Crystal  Space group  Method  d(log moment)/d(log volume)  Bulk modulus (K) [GPa]
strontium iron rhodium oxide (Sr₃Fe₂RhO₉)  P4/mmm  r2SCAN+U  0.47  161